Computed values

The (010) surface of Pt6Cu5Al [Cmmm] (17.6 Å film) was studied in DFT-HSE06, where its WF equals 5.07 eV.
Within HSEsol, the (100) surface of ZrTi3Ge2 [I4mm] (7.4 Å film) is found to have a WF of 3.85 eV.
AlGaPdLa (112̄0) [R3m] (4.2 Å film) was studied in r²SCAN+SOC, where its WF equals 3.76 eV.
The (010) surface of WPt5 [Cmmm] (5.9 Å film) was studied in DFT-PBEsol, where its WF equals 5.28 eV.
SnTe₃ (110) [P4/mmm] (12.6 Å film) was studied in MS-PBEl (remark: doubtful), where its WF equals 4.38 eV.
Within AM05, Ag₂FeLa₅ (010) [Pbam] (18.3 Å film) is found to have a WF of 2.30 eV.
Within DFT-PBEsol, GaIn₄Ti₅ (110) [P4/mmm] (8.3 Å film) is found to have a WF of 4.14 eV.
Zn₄IrSc₅ (101) [P4/mmm] (12.8 Å film) was studied in BLYP, where its WF equals 2.19 eV.
Within rMS-RPBEl, PdPt₂Ti₂ (100) [P4/mbm] (10.9 Å film) is found to have a WF of 4.15 eV.
A (100) film of SnPd₂Ca (about 8 Å thick (on the ordered crystal's own axes), with Al for the outermost Sn) was studied in DFT-HSE06, where its WF equals 2.81 eV.
AlNi₄ (100) [Imma] (7.6 Å film) was studied in DFT-PBEsol, where its WF equals 4.91 eV.
VWZr₂C₄ (112̄0) [R3m] (6.3 Å film) was studied in DFT-r2SCAN, where its WF equals 3.56 eV.
Within DFT-r2SCAN, CoTiGe₂ (100) [P4/nmm] (9.2 Å film) is found to have a WF of 4.53 eV.
L12 Rh₃Nb (111) (8.9 Å film) was studied in HSE12+SOC, where its WF equals 4.93 eV.
Within DFT-HSE06, a (100) film of Sc3PdO (about 9 Å thick (on the ordered crystal's own axes), with In for the outermost Sc) is found to have a WF of 3.91 eV.
Within DFT-PBEsol, the (010) surface of LaCrS3 [Pnma] (3.8 Å film) (remark: doubtful) is found to have a WF of 4.81 eV.